With revTPSS, we obtain for Pb2ZrRuO6 (space group R3m) (at 8 GPa) a D(E) averaged from about 0.2 eV below to about 0.2 eV above EF of 0.273 states/eV per atom, a spin polarization P close to the Fermi level of -97.62 % and a maximum atom-resolved spin moment of 1.401 μ_B.
With PBEsol+D3, we obtain for ordered ZnS0.5Se0.5 (space group P3m1) an electron effective mass m* of 0.14 m₀.
With DFT-PBEsol, we obtain for CuAlGaSe4 (space group I-4) a D_calc of 5.016 g/cm³, an average nearest-neighbor distance ⟨dNN⟩ of 2.381 angstrom, an a of 5.396 angstrom, a c of 10.83 angstrom and an avg. NN distance at the Cu site (4 neighbors) of 2.367 angstrom.
With vdW-DF, we obtain for Co3Ni4Cu3 (space group P3m1) (-2% biaxial strain in the (0001) plane) a calculated VBM–CBM gap of 0.00 eV.
With DFT-PBE, we obtain for Ni6Pd3PtMn2 (space group Pmm2) a D(E) averaged from about 0.4 eV below to about 0.4 eV above EF of 1.097 states/eV per atom, a spin polarization P close to the Fermi level of -38.16 % and a maximum atom-resolved spin moment of 3.640 μ_B.
With DFT-r2SCAN, we obtain for BaSrTi2O6 (space group P4/mmm) (+1.2% uniaxial strain along [100]) a c of 3.934 angstrom, a D_calc of 5.572 g/cm³, an average nearest-neighbor distance ⟨dNN⟩ of 2.138 angstrom, a shortest bond length from Ba to its first coordination sphere of 2.789 angstrom, a distance from Ba to its farthest first-shell neighbor of 2.829 angstrom and a mean transverse strain ε_trans of -0.265 %.
Calculations on OsSnSe (space group Pmn21) with DFT-PBE (remark: doubtful) yield a hole conductivity effective mass (directional harmonic mean) of 1.094 m₀.
With DFT-PBE, we obtain for Al3GaAs4 (space group P-43m) (+3% biaxial strain in the (111) plane) a volume of 24.8 A^3/atom.
With DFT-PBEsol, we obtain for AgCo (space group P-6m2) (-2.4% [1-100] uniaxial strain) an a of 2.631 angstrom, a c of 4.485 angstrom, a D_calc of 10.12 g/cm³, an average nearest-neighbor distance ⟨dNN⟩ of 2.631 angstrom, a shortest bond length from Ag to its first coordination sphere of 2.631 angstrom and a distance from Ag to its farthest first-shell neighbor of 2.730 angstrom.
Calculations on Sn2Mn3Zr3 (space group P-6m2) with AM05 yield a D(E) averaged from about 0.2 eV below to about 0.2 eV above EF of 0.978 states/eV per atom, a spin polarization P close to the Fermi level of -15.10 % and a maximum atom-resolved spin moment of 3.135 μ_B.
With PW91, we obtain for CsCl-type ZnMn (biaxially strained by +0.8% in the (001) plane) a total magnetic moment per atom of 0.00 μ_B/atom.
Calculations on In2GaAs3 (space group Cc) with DFT-PBE yield a shortest bond length from Ga to its first coordination sphere of 2.506 angstrom and a distance from Ga to its farthest first-shell neighbor of 2.530 angstrom.